Simulation summary

rev-vdW-DF2 predicts that the reaction ZrCpCl* → Zr(Cp)* + Cl* on Si-terminated ZrSi2(021) (axes c < a < b) has a zirconium-chlorine distance in the activated complex (bond being broken) of 3.35 angstrom, a magnitude of the imaginary frequency at the transition state in the rigid-slab approximation of 66 1/cm, a net Bader charge of the adsorbate at the transition state of 0.32 e and a ZPE correction to the forward barrier of -0.02 eV.
rev-vdW-DF2 predicts that surface Cl-transfer reaction Al(N(CH<sub>3</sub>)<sub>2</sub>)3* + ZrCl<sub>4</sub>* → Al(N(CH<sub>3</sub>)<sub>2</sub>)3Cl* + ZrCl<sub>3</sub>* on ZrAl<sub>3</sub>(110) (D023 structure, Al-terminated) has a zirconium-chlorine distance in the activated complex (bond being broken) of 3.06 angstrom, a length of the forming Al-Cl bond in the transition state of 2.53 angstrom, a magnitude of the imaginary frequency at the transition state in the rigid-slab approximation of 86 1/cm, a net Bader charge of the adsorbate at the transition state of -1.85 e and a ZPE correction to the forward barrier of -0.01 eV.